* CuAuSn<sub>2</sub>Se<sub>4</sub> (space group Fmm2), 119Sn Mössbauer effect: r²SCAN+rVV10 isomer shift at Sn nuclei (CaSnO<sub>3</sub> or SnO<sub>2</sub> standard) 2.92 mm/s, QS(Sn) 0.34 mm/s, main component V<sub>zz</sub> of the EFG tensor at Sn -4.06 ×10²¹ V/m², Sn-site field-gradient asymmetry parameter 0.24
* Mg<sub>2</sub>ZnCl<sub>6</sub> (space group P-31m): r²SCAN+rVV10 electron mass m* in the basal (ab) plane 0.53 m₀, electron effective mass along c 0.57 m₀
* C<sub>7</sub>H<sub>6</sub>K<sub>3</sub>N<sub>3</sub>O<sub>4</sub>PbS<sub>3</sub> (space group P2<sub>1</sub>/m): r²SCAN+rVV10 nearest-neighbour bond length d(C–H) 1.09 Å, nearest-neighbour bond length d(C–N) 1.17 Å, nearest-neighbour bond length d(C–O) 1.26 Å, nearest-neighbour bond length d(C–S) 1.61 Å, nearest-neighbour bond length d(Pb–O) 2.43 Å, nearest-neighbour bond length d(K–O) 2.68 Å
* 1T-PtSe<sub>2</sub> (space group P-3m1): HSE06 computed VBM–CBM gap 0.00 eV [lab value: PtSe2 (1T, P-3m1): band gap = 0.62 eV (film, bilayer, scanning tunneling spectroscopy)]
* Ca<sub>3</sub>Pa<sub>2</sub>ZrN<sub>6</sub> (space group C2/m): r2SCAN N(E<sub>F</sub>) 0.49 per eV per atom
* La3PtIn (space group C2/m): r2SCAN stiffness matrix element C<sub>11</sub> 58.2 GPa, stiffness matrix element C<sub>12</sub> 13.0 GPa, stiffness matrix element C<sub>13</sub> 24.5 GPa, stiffness matrix element C<sub>22</sub> 82.0 GPa, stiffness matrix element C<sub>23</sub> 33.0 GPa, stiffness matrix element C<sub>33</sub> 61.1 GPa
* Cs<sub>2</sub>GeI<sub>2</sub>Br<sub>2</sub> (space group I4/mmm): r²SCAN+rVV10 computed direct gap E<sub>g</sub>,dir with spin-orbit coupling included 0.88 eV
* V5MoAl2 (space group I4/mmm): r2SCAN R(450 nm) 55 %, R(550 nm) 56 %, R(633 nm) 64 %, R(650 nm) 63 %
* Sr<sub>2</sub>AgIn<sub>8</sub> (space group P4/mmm): r2SCAN nearest-neighbour bond length d(Ag–In) 2.89 Å, NN In–In separation 3.11 Å, nearest-neighbour bond length d(Sr–In) 3.36 Å
* Fe2Pd8As (space group C2/m): r2SCAN per-atom electron population of the occupied As(4p) states 3.4, As 4p-band center vs. E<sub>F</sub> (occupied states) -4.77 eV
* AlCrNbO<sub>6</sub> (space group P4<sub>2</sub>nm): r²SCAN+U magnetization 0.26 T
* Mg2RhGa6 (space group P-3m1): r2SCAN mean Bader effective charge Q<sub>B</sub> of Mg 1.59 e, mean Bader effective charge Q<sub>B</sub> of Rh -1.57 e, mean Bader effective charge Q<sub>B</sub> of Ga -0.27 e